Fe4CoRh in #216 by DFT-r2SCAN -> average DOS within approximately ±0.2 eV of the Fermi level 0.828 states/eV per atom, DOS spin polarization near E_F -68.74 %, Voigt–Reuss–Hill shear modulus 74.67 GPa, Hill-averaged Young's modulus 196.5 GPa, elastic stiffness coefficient c11 284.1 GPa, elastic stiffness coefficient c12 124.6 GPa